Computed values

r2SCAN+rVV10 predicts that a vacuum-separated Hf0.5Zr0.5O2 (001) slab containing 6 cation planes and constructed from the antipolar orthorhombic structure (space group Pbca) (hkl referred to a 10.0×5.2×5.1 Å cell, Hf/Zr alternating planes, clean surfaces, 2 Gd substituting Hf and 1 O vacancy per 53 Å², dopants in the topmost cation layer) (remark: not checked against measurements; includes a lasting rearrangement of the host) has an average change in bond vectors upon doping, cation layer 1 counted from the surface near the dopants of 0.75 Å, an average change in bond vectors upon doping, cation layer 2 counted from the surface near the dopants of 0.34 Å, an average change in bond vectors upon doping, cation layer 3 counted from the surface near the dopants of 0.13 Å, an average change in bond vectors upon doping, cation layer 4 counted from the surface near the dopants of 0.03 Å, an average change in bond vectors upon doping, cation layer 5 counted from the surface near the dopants of 0.02 Å and an average change in bond vectors upon doping, cation layer 6 counted from the surface near the dopants of 0.01 Å.
ωB97M-V//ωB97X-D3(BJ) predicts that the gas-phase ion-pair formation e⁻ + Co(EtCp)F → CoF⁻ + EtCp⁺ + e⁻ (remark: not checked against measurements; a ground state's spin is unsure) has a thermochemical threshold Eth(0 K) of 10.00 eV.
r2SCAN meta-GGA gives Ta on Hf's site next to a vacancy of Zr in HfZrO4 (Pc) (an ordered alloy, in its lowest form at each charge) (remark: not checked against measurements) a V_rel (q = -1, EF = VBM) of 1.0 Å³, a charge-state -1 relaxation volume, Fermi level pinned to the conduction band edge of -1.1 Å³, a gradient of formation energy against tensile biaxial strain, (001) plane, charge -1, p-type limit (EF at VBM) of 115 meV/% and a formation energy change per unit tensile strain under [100] uniaxial stress, q = -1, EF at the valence band maximum of 87 meV/%.
HSE06 hybrid DFT gives a pair made of substitutional zirconium on the aluminum site and substitutional magnesium on the aluminum site in α-Al2O3 (charge -1, spin 1/2, about C1 symmetry, nucleus: Al with 6 O at 1.78 to 2.00 Å, 3.62 Å from the atom with the most spin) (remark: the isotropic part lacks core polarization) a smallest-magnitude principal value of the ²⁷Al hyperfine tensor of 23.8 MHz, an intermediate-magnitude principal value of the ²⁷Al hyperfine tensor of 24.0 MHz and a principal ²⁷Al hyperfine coupling of largest magnitude of 27.4 MHz.
r2SCAN+rVV10 gives the reaction Co* + 2 Cl* + H(Me2amd)(g) → CoCl(Me2amd)(g) + HCl(g) (Me2amd = N,N'-dimethylacetamidinate) at the added Co atom (originally bonded to 4 Cl) on CoCl2(10-14) surface with one added formula unit of CoCl2 (A = 1.49 nm² per surface cell) (remark: this method missed its lab check on which materials etch) a net reaction energy per atom removed of 1.50 eV.
r2SCAN meta-GGA predicts that the Mn-Mn pair (Mn on Cu's site) in CuAl2 (I4/mcm) (θ phase structure, 96-site supercell, 4.84 Å apart, on lattice sites 4.79 Å apart, sharing 1 host neighbour, antiparallel moments) (remark: not checked against measurements; the functionals find different magnetic states) has an E(parallel) − E(this state) of 0.043 eV.
r2SCAN+rVV10//rev-vdW-DF2 gives the surface step CH3OH* → CH3* + OH* on Rh (111) precovered by 1.9 (Cp) per nm² (lateral cell area: 1.57 nm²) (remark: the same calculation in rev-vdW-DF2 missed its lab check on clean surfaces' barriers; a lower path, on which other bonds change too, may exist; the slab's lower magnetic state isn't used) an activation barrier relative to the adsorbed reactant of 2.01 eV, a reverse activation barrier from the separately adsorbed products of 2.39 eV and an apparent activation barrier, referenced to the gas-phase reactant of 1.39 eV.
r2SCAN + transition-state theory with a kT/h prefactor predicts that a Si dangling bond (backed by two O and one Si) near the interface of SiO2 on Si(111) (1.4 Å into the amorphous SiO2 from interface 1, total charge 0, reaction: Si-H + H2O → Si-OH + H2) (remark: one path at one site in one model; not checked against measurements) has a log10(k_forward [s⁻¹]), ZPE included, at 125 °C of -5.2, a log10(k_forward [s⁻¹]), ZPE included, at 400 °C of 2.4, a log10 of the backward rate constant in s⁻¹, including ZPE correction, at 125 °C of -14.2 and a log10 of the backward rate constant in s⁻¹, including ZPE correction, at 400 °C of -2.9.